Calculated properties

compound, symmetry, theory, remark, enthalpy of mixing ΔH_mix from the I4̄2d end members CuGaSe₂ and CuGaTe₂ [meV atom⁻¹]
Ga₂Cu₂TeSe₃, #5, HSE06 hybrid DFT, doubtful: it includes the strain energy of another functional's geometry, 13.21